Simulation summary

Compound & Space group & System & Method & Remark & Result \\
\hline
cubic CoSi$_2$ & Fm-3m & fluorite, sheared on the (001) plane in the [100] direction, all other stresses relaxed to zero & DFT-PBEsol & past the first instability in r2SCAN & true shear stress (at 31.5% shear strain) 9.53 GPa \\
cubic Ir & Fm-3m & (111)[1-10] shear loading, all other σ$_{ij}$ = 0 & RPBE & - & true shear stress (at 1.4% shear strain) 2.65 GPa; true shear stress (at 3.5% shear strain) 6.61 GPa; true shear stress (at 7% shear strain) 12.7 GPa; true shear stress (at 10.5% shear strain) 17.5 GPa \\
ZnO & P63mc & wurtzite structure, in shear on (0001) along [1-100], other stresses relaxed & DFT-PBEsol & - & true shear stress (at 1.4% shear strain) 0.51 GPa; true shear stress (at 3.5% shear strain) 1.26 GPa; true shear stress (at 7% shear strain) 2.49 GPa; true shear stress (at 10.5% shear strain) 3.65 GPa; true shear stress (at 14% shear strain) 4.73 GPa; true shear stress (at 17.5% shear strain) 5.68 GPa \\
GaN & P6$_3$mc & periodically ordered alloy containing 1 Al_Ga per 2 Ga lattice sites, wurtzite, charge-neutral GaAlN$_2$ cell, space group P3m1, Al occupying entire (0001) planes, (10-10)[-12-10] shear with all other stress components relaxed & DFT-PBEsol & - & true shear stress (at 21% shear strain) 17.7 GPa; true shear stress (at 24.5% shear strain) 18.3 GPa; true shear stress (at 28% shear strain) 17.9 GPa \\